Calculated properties

At the optB86b-vdW level, Lu substituting for Y in Y2Pt3AlSi4 in P-4m2 (1 in 8) shows a density of electronic states g(E) within roughly 0.4 eV on either side of the Fermi level of 0.277 states/eV per atom. At the DFT (PBEsol) level, the neutral Si vacancy (site 5 of 5) in orthorhombic Si4C in Imm2, orthorhombic (supercell of 30 atoms) shows a density of electronic states g(E) within roughly 0.4 eV on either side of the Fermi level of 0.185 states/eV per atom. At the HSE06 hybrid DFT level, orthorhombic Pd2Al in Pnma, orthorhombic shows a density of electronic states g(E) within roughly 0.4 eV on either side of the Fermi level of 0.286 states/eV per atom. According to MVS, orthorhombic ScPtGa in Pnma, orthorhombic has a density of electronic states g(E) within roughly 0.4 eV on either side of the Fermi level of 0.450 states/eV per atom.